We ran SevenNet-0 (machine-learned potential) on Co2Al2Ge (P-3m1, No. 164) and found that its lowest optical phonon frequency at Γ (imaginary shown as negative) is 105.1 cm⁻¹.

When Ti2Pt3 (C2/m, No. 12) is calculated with HSE06, the lowest optical phonon frequency at Γ (imaginary shown as negative) is 86.32 cm⁻¹.